First-principles data

## ordered In0.5Ga0.25Al0.25Sb (space group P-4m2), neutral Al on the Ga site, supercell of 32 atoms
r2SCAN results
calculated widest gap near the Fermi level: 0.548 eV
calculated gap between filled and empty levels: 0.548 eV

## MgLa2SnO6 (space group R-3), Hf substituting for La, 1 in 6
r2SCAN results
calculated widest gap near the Fermi level: 2.117 eV
calculated gap between filled and empty levels: 0.576 eV

## Ti6CoCu5 intermetallic (space group C2/m), (001) surface plane, film thickness 12.6 Å
EAM (force field) results
surface energy: 1.57 J/m2

## Pd4CuSn (space group C2/m), (100) surface, 9.0 Å film
HSE06 results
remark: doubtful: it includes the strain energy of another functional's geometry
surface energy: 1.19 J/m2

## Ge4C, (11-20) film, about 7 Å thick ({110} on the underlying cubic axes), with Sn for the outermost Ge
HSE06 results
work function: 4.41 eV

## epsilon-Al8Fe5, Au-for-Al substitution (12-fold site), 1-in-16 replacement
SevenNet-0 (machine-learned potential) results
substitution energy: 0.23 eV

## La4GeAsS2 (space group P2/m), neutral S vacancy (site 2 of 2), pure-element reservoirs, 32-atom supercell
LDA results
remark: doubtful: it includes the strain energy of another functional's geometry
defect formation energy: 4.96 eV

## Y4CNO2 (space group I4/mmm), neutral N self-interstitial, pure-element reservoirs, 32-atom supercell
PBEsol results
defect formation energy: -0.05 eV

## indium phosphide (InP), Au-for-In substitution, 1-in-16 replacement
HSE06 results
calculated widest gap near the Fermi level: 0.926 eV
calculated gap between filled and empty levels: 0.000 eV
experiment: undoped InP (F-43m): band gap = 1.34 eV (298 K)

## 4H-SiC (space group P63mc), Au substituting for Si (site 2 of 2), 1 in 16
PBEsol results
substitution energy: 5.82 eV

## tantalum oxide (Ta2O5) (space group Cmmm), neutral P interstitial, pure-element reservoirs, 28-atom supercell
PBEsol results
defect formation energy: 2.66 eV

## TaPd8 intermetallic (space group I4/mmm), (100) surface plane, film thickness 8.2 Å
PBEsol results
work function: 4.85 eV

## Ti2HfSiC4 (11-20) (space group P3m1), film thickness 6.7 Å
r²SCAN+rVV10 results
electron affinity: 3.08 eV

## Mn2Fe intermetallic (space group C2/m), (100) surface plane, film thickness 13.0 Å
PBEsol results
remark: doubtful
net moment: 0.07 μB/atom

## La2IrPd intermetallic (space group Amm2), (010) surface plane, film thickness 3.9 Å
mBEEF results
density of states within about 0.2 eV of the Fermi level: 0.801 states/eV per atom

## magnesium iridium germanide (MgIrGe) (space group P4/nmm), (001) surface plane, film thickness 12.3 Å
HSE03 results
calculated band gap: 0.00 eV

## titanium manganese sulfide (TiMn2S6) (space group C2/m), two-dimensional structure, 1 monolayer
PBEsol+DMFT results
calculated band gap: 0.53 eV

## Bi2AgSe3Cl (space group P2_1/m)
DD-RSH-CAM results
calculated widest gap near the Fermi level: 1.127 eV
calculated gap between filled and empty levels: 1.127 eV

## CsO3Br (space group R3m), Se-for-Br substitution, 1-in-9 replacement
HSE06 results
lattice constant a: 6.579 Å
lattice constant c: 8.554 Å
mean distance from the doped site to its 3 nearest neighbours: 1.648 Å
change in volume per atom: 0.281 %

## ordered Mg0.5Cd0.5SiP2 (space group I-4), Ge-for-Si substitution (site 1 of 2), 1-in-8 replacement
MACE-MPA-0 (machine-learned potential) results
substitution energy: 0.45 eV

## Ti2CGe (space group R-3m), W substituting for Ti, 1 in 14
PBEsol results
density of states within about 0.4 eV of the Fermi level: 0.539 states/eV per atom

## γ-InSe (space group R3m), Ca substituting for In (site 1 of 2), 1 in 14
r²SCAN+D3(BJ) results
remark: doubtful
lattice constant c: 25.29 Å

## Zn2Ba4PNAs2 (space group Pm)
MS-PBEl results
energy of formation: -0.83 eV/atom

## InBi intermetallic (space group P4/nmm)
rVV10 results
density of states within about 0.4 eV of the Fermi level: 0.406 states/eV per atom

## TiCoAl5 intermetallic (space group P4/mmm), neutral Ti vacancy, supercell of 28 atoms
HSE06 results
density of states within about 0.4 eV of the Fermi level: 0.285 states/eV per atom

## WTi2C2Si (space group P63/mmc), Bi substituting for Si, 1 in 8
BEEF-vdW results
remark: doubtful: it includes the strain energy of another functional's geometry
substitution energy: 1.74 eV

## Li4BaBi2 intermetallic (space group R-3m), (10-11) surface plane, film thickness 12.4 Å
HSE06 results
surface energy: 0.41 J/m2

## VRu2Zn intermetallic (space group Fm-3m), (110) surface plane, film thickness 4.2 Å
HSE06 results
calculated band gap: 0.00 eV

## PtPdAuGa intermetallic (space group P4mm)
PBEsol results
volume: 15.1 Å³/atom

## triclinic CaSi2O5, B-for-Si substitution (site 2 of 5), 1-in-8 replacement
HSE06 results
calculated widest gap near the Fermi level: 3.712 eV
calculated gap between filled and empty levels: 2.970 eV
net spin moment of the cell: 1 μB
largest spin moment on one atom: 0.675 μB

## L12 Pt3Ti, Fe-for-Pt substitution, 1-in-24 replacement
PBEsol results
substitution energy: 0.58 eV

## ordered Hf0.75Ti0.25SSe, two-dimensional structure
r2SCAN results
lattice constant a: 3.667 Å
lattice constant b: 12.66 Å
height between the outermost atoms: 3.299 Å